Calculated properties

1. Pd (Fm-3m), in shear on (111) along [-1-12], other stresses relaxed: r2SCAN (remark: a lower, probably false magnetic state was set aside) shear component of the Cauchy stress at an imposed shear strain of 1.4% 0.42 GPa, shear component of the Cauchy stress at an imposed shear strain of 3.5% 1.12 GPa, shear component of the Cauchy stress at an imposed shear strain of 7% 2.29 GPa
2. gas-phase protolysis NbH3Cp2 + HI → NbH3CpI + CpH: r²SCAN-D4//ωB97X-D3(BJ) (remark: the same calculation in ωB97M-V missed its lab check on activation energies; one step's saddle wasn't found in DFT) H(TS) − ΣH(isolated starting reactants) at 298 K for step 2 of 2 on the singlet path 124.5 kJ/mol
3. otherwise bare AlSb(110), reaction AsH2C(CH3)3(g) + CH3* → AsHC(CH3)3* + CH4(g) (exchange with a surface group; the molecule's H atom bonds to the surface group's C atom, and the rest of the molecule stays on the surface) at a surface Al atom, a neighbouring Sb bears H, 1.61 nm² cell: transition-state theory on rev-vdW-DF2//r²SCAN+rVV10 (remark: not checked against measurements) log10 of the surface reaction rate constant in s⁻¹, starting from the adsorbed state, at 400 °C 4.1, log10 of the surface reaction rate constant in s⁻¹, starting from the adsorbed state, at 550 °C 5.6, log10 of the surface reaction rate constant in s⁻¹, starting from the adsorbed state, at 700 °C 6.6
4. formation of [Ag(C3H3N2)2]⁻ from [Ag(C3H4N2)(OH)] and C3H3N2⁻ in aqueous solution with release of H2O, ligand, in any protonation state: pyrazole: r²SCAN-D4/SMD//B3LYP-D4 with 12 explicit outer waters (remark: the same calculation in ωB97M-V/SMD missed its lab check; the method's mean absolute error on like measurements is 2.9 log units) log₁₀ K_bind (25 °C) 5.3
5. Ru_Ni at the NiAl(110)/α-quartz SiO2(0001) coincidence interface with O-terminated SiO2, substituting for Ni 3.3 Å from the interface plane, one solute atom per 1.74 nm², matched at 15:8 surface cells, rotated by 30°, SiO2 strained by 2.9% and 0.8%: r2SCAN (remark: not checked against measurements; an idealized interface, with no sites tried inside the SiO2; the partner has distorted) impurity segregation energy with respect to a substitutional lattice site in bulk NiAl (negative if bound) -0.01 eV
6. protonolysis reaction Zr(CH3O)3Cl(g) + CH3OH(g) → Zr(CH3O)4(g) + HCl(g): PBE0-D3(BJ) on a saddle from the learned potential OrbMol-v2 (remark: not checked against measurements; DFT didn't confirm this saddle) saddle-point electronic energy on the singlet PES relative to the reactant asymptote 18.4 kJ/mol
7. monoclinic HfO2 (P21/c), In on Hf's site next to Sc on Hf's site, charge -1, spin 1/2, about C1 symmetry, nucleus: Hf with 7 O at 2.05 to 2.25 Å, 2.1 Å from the atom with the most spin: PBEsol on HSE06 geometries (remark: a lower, rearranged state exists) atomic spin population (Voronoi partitioning) -0.007 electrons
8. In_P near the Al2O3/InP(001) interface with In termination of the InP, 7.8 Å into the InP from interface 2, the lower cation-terminated (001) face of InP against Al2O3, at a site bonded to 4 In: HSE06 (remark: one site in one model; one charge is only metastable; this method missed its lab check) thermodynamic charge transition level ε(-1/-2) referenced to the InP valence band maximum 1.36 eV, CTL (-1/-2) depth below the InP CBM -0.04 eV, -1/-2 CTL referenced to the VBM of amorphous Al2O3 2.60 eV, CTL (-1/-2) depth below the a-Al2O3 CBM 2.83 eV
9. ordered Hf0.5Zr0.5O2 (Pc), La_Hf-V_O complex, polar orthorhombic phase, Hf and Zr in alternate (001) planes, charge -1, on the O site with 2 Hf at 2.04 to 2.13 Å and 1 Zr at 2.17 Å: r2SCAN (remark: such values missed their lab check) O 1s initial-state CLS (binding-energy scale, perfect-crystal reference) of one atom at a distance of 2.4 Å from the defect centre -0.33 eV, O 1s binding energy shift from the defect-free crystal in the initial-state approximation, for one atom 2.6 Å from the defect centre (lower value of 2 site types at this distance) -0.23 eV, initial-state ΔE_B(O 1s) w.r.t. perfect crystal (one atom at r = 2.6 Å from defect center, higher-valued of 2 site types at this r) 0.12 eV, O 1s initial-state CLS (binding-energy scale, perfect-crystal reference) of one atom at a distance of 2.7 Å from the defect centre -0.33 eV, O 1s initial-state CLS (binding-energy scale, perfect-crystal reference) of one atom at a distance of 2.8 Å from the defect centre -0.31 eV, O 1s binding energy shift from the defect-free crystal in the initial-state approximation, for one atom 3.0 Å from the defect centre (lower value of 2 site types at this distance) -0.14 eV
10. hydrolysis of the In–P bond in the InP cluster model In(OH)2(H2O)-PH2 by H2O in aqueous solution, no further explicit waters, etchant at 1 mol/L, hydrolysis: DLPNO-CCSD(T)/CBS//B3LYP-D4 plus ωB97M-V/SMD solvation (remark: this method missed its lab check; the metal has fewer neighbors than in many solids, so may react far more easily than its film; the metal may hold too few waters; ωB97M-V's barriers on metals are below measured ones) Δ‡G at 25 °C (greatest increase from the reactants or any preceding local minimum) 113.5 kJ/mol, log₁₀(k_TST/s⁻¹) per bond (pure H₂O, 25 °C) -7.1
11. In-Ga-O in the amorphous phase (In:Ga at. ratio 1:2), O atom (bonded to 3 Ga at 1.87 to 1.97 Å), defect-free, quenched sample 8: LAK on r²SCAN geometries (remark: such values missed their lab check; a learned potential made the glass) ¹⁷O quadrupolar coupling constant C_Q 6.00 MHz
12. the third intermediate in the aqueous oxidation of the Ga-N bond of GaCl2(H2O)-NH2 (a cluster model of GaN) by Br2, 3 further explicit waters, etchant at 1 mol/L, multistep oxidation; at this point: with the bond whole and a new group other than water on the metal after the oxidant has split: B3LYP-D4/C-PCM distance between the central Ga and the leaving N 1.999 Å, Ga-Br bond length (entering group) 2.343 Å, bond angle between the newly attached and departing groups 107 °
13. the reaction Hf(N(CH3)2)4(NH2)* → Hf(HN(CH3)2)(N(CH3)2)3(NH)* on Hf/N-terminated HfN(100): optB88-vdW//rev-vdW-DF2 (remark: this method puts whole depositions too far uphill) reaction energy with each species adsorbed separately 0.10 eV
14. W (Im-3m), randomly placed Ar atoms on W sites, 3.0 per 100 lattice sites, atoms at rest, averaged over directions: LDA + Kubo-Greenwood on PBEsol geometries (remark: spin-orbit coupling, which is left out, would probably raise it) residual electrical resistivity 33.7 μΩ-cm, ρ_res/c (c = defect concentration) 11 μΩ cm per % of sites
15. diamond cubic Si, Au_Si-N_Si complex, net spin 2 μB at charge 0 and 1 μB at charge -1: DD-r²SCAN (remark: the spin is unsure) transition level ε(0/1-) measured from the VBM 0.73 eV, transition level ε(0/1-) measured down from the CBM 0.42 eV
16. NiSi (Pnma), gallium atoms randomly occupying silicon lattice sites, 12.0 per 100 lattice sites, or 24% of the Si sites: PBEsol (remark: a cell changed shape, which a film might not allow) d_min(Ga–Ga) 2.65 Å, smallest separation between any gallium atom and its nearest silicon neighbour 2.61 Å, smallest separation between any gallium atom and its nearest nickel neighbour 2.29 Å, d_min(Si–Si) 2.54 Å, smallest separation between any silicon atom and its nearest nickel neighbour 2.20 Å, d_min(Ni–Ni) 2.50 Å